We ran HSE06 on r2SCAN+rVV10 geometries on a slab model of the orthorhombic Pca21 Hf0.5Zr0.5O2 (001) surface (free-standing, 6 cation layers) (bulk P_s along c, interleaved Hf and Zr atomic layers, nothing adsorbed, faces named from the direction of P_s as cut) (remark: not checked against measurements) and found that its parent-crystal ΔE vs. bulk monoclinic (P21/c) is 67.1 meV per cation.
When a free-standing (100) slab of cubic (Fm-3m) HfO2 with 6 cation layers (uncovered surfaces, symmetry kept fixed) is calculated with LDA on r2SCAN+rVV10 geometries (remark: not checked against measurements), the parent-crystal ΔE vs. bulk monoclinic (P21/c) is 166.0 meV per cation.
We ran LDA on r2SCAN+rVV10 geometries on a free-standing (011) film of 8 cation layers cut from polar orthorhombic (Pca21) ZrO2 (polar axis c, with 4 H2O taken up on each face per 38 Å² cell) (remark: not checked against measurements) and found that its parent-crystal ΔE vs. bulk monoclinic (P21/c) is 40.1 meV per cation.